compound	symmetry	case	theory	average nearest-neighbor distance [Å]	avg. NN distance at the Mn site (4 neighbors) [Å]
Mn6SSe4Te	#156	on the lattice of Zn6SSe4Te	DFT (PBEsol)	2.428	2.461